Calculated properties

W2Rh5Pt [Amm2] by DFT (r2SCAN) -> volume 14.2 Å³/atom
Sc6SbSe2S3 [C2/m] by DFT (r2SCAN) -> reflectance (450 nm) 27 %, reflectance (550 nm) 33 %, reflectance (633 nm) 43 %, reflectance (650 nm) 44 %
LaY3Pd2 [Pmc21] by DFT (r2SCAN) -> resistivity times mean free path along worst axis 34.9 ×10⁻¹⁶ Ω m²
NbV5Rh2 [P-4m2] by DFT (r2SCAN) -> reflectance (450 nm) 61 %, reflectance (550 nm) 68 %, reflectance (633 nm) 70 %, reflectance (650 nm) 70 %
TlPuTeO6 [C2/m] by r²SCAN shifted to the HSE06 gap -> refractive index at long wavelengths 2.08, electronic permittivity 4.32, refractive index at 589 nm 2.21, birefringence at long wavelengths 0.186, birefringence at 589 nm 0.340, onset of direct absorption at 1 per μm 2.37 eV
Sr2CoCuSn4 [Amm2] by DFT (r2SCAN) -> formation energy -0.40 eV/atom
V5GeB2 [I4/mcm] by DFT (r2SCAN) -> permittivity at 633 nm (ε1) 0.79, permittivity at 633 nm (ε2) 22
La3MnFe8 [R3m] by DFT (r2SCAN) -> states at the Fermi level 0.69 per eV per atom
MnFe3Co8Ga4 [R-3m] by DFT (r2SCAN) -> net magnetic moment 1.26 μB/atom
La2Se2S [Cmc21] by r²SCAN+rVV10 -> gap slope with pressure -34.4 meV/GPa, calculated gap slope with log volume 2.07 eV, calculated least direct gap slope with log volume 3.10 eV, hydrostatic bulk modulus 60.3 GPa
K2RaCl4 [Cmcm] by r²SCAN+rVV10 -> electrons per atom (filled shells, K 3p) 6.0, band centre from the valence band top (filled shells, K 3p) -10.84 eV, electrons per atom (filled shells, Cl 3p) 5.8, band centre from the valence band top (filled shells, Cl 3p) -0.73 eV
Sc2Ni3Ga [P63/mmc] by DFT (r2SCAN) -> resistivity times mean free path along worst axis 19.7 ×10⁻¹⁶ Ω m²
Y6Pd13Ga4 [Im-3m] by DFT (r2SCAN) -> volume 18.5 Å³/atom
ordered Rb0.8K0.2At [Immm] by r²SCAN+rVV10 -> nearest neighbours (K–At) 3.62 Å, nearest neighbours (Rb–At) 3.70 Å
UMnAl2 [Cmcm] by DFT (r2SCAN) -> nearest neighbours (U–Mn) 2.01 Å, nearest neighbours (Mn–Al) 2.60 Å
(XeF2)(N2O4) [P-1] by r²SCAN+rVV10 -> electron mass (at 24° from [11−1]) 1.1 m_e, electron mass (at 16° from [1−10]) 2.2 m_e, electron mass (at 18° from c) 4.1 m_e